Calculations on Pb₃Si₅ in Cm, monoclinic with HSE06 yield a V/N of 27 Å³ per atom.

With rVV10, we obtain for ZrTaSeTe₃ in P3m1, trigonal a V/N of 28 Å³ per atom.

With r2SCAN, we obtain for W₅NbRh₂ in P4̄m2, tetragonal a V/N of 16 Å³ per atom.

Calculations on Mg₂Zn₂S₃Te in P3m1, trigonal (at a pressure of 2 GPa) with SCAN+rVV10 yield a V/N of 22 Å³ per atom.

Calculations on quaternary Heusler MnCoNiSn with MACE-MPA-0 (machine-learned potential) yield a V/N of 14 Å³ per atom.

With HSE06, we obtain for SnPb₅C₄Ge₂ in P1, triclinic a V/N of 22 Å³ per atom.

With vdW-DF-C09, we obtain for Ba₄O₃ in P4̄3m, cubic a V/N of 30 Å³ per atom.

Calculations on laitakarite (Bi₄Se₂S) (at a pressure of 1.5 GPa) with LDA yield a V/N of 27 Å³ per atom.

Calculations on Sr2ZnO2Br2 in C2/m with r2SCAN+D3(BJ)-ATM yield a V/N of 22 Å³ per atom.

With r2SCAN, we obtain for CsScCdCl6 in P312 a V/N of 34 Å³ per atom.

With N12, we obtain for TiSiC₂ in P3m1, trigonal (at a pressure of 12 GPa) a V/N of 10 Å³ per atom.

Calculations on LaPtAlSi₂ in I4mm, tetragonal with PET-OMat-S (machine-learned potential) yield a V/N of 19 Å³ per atom.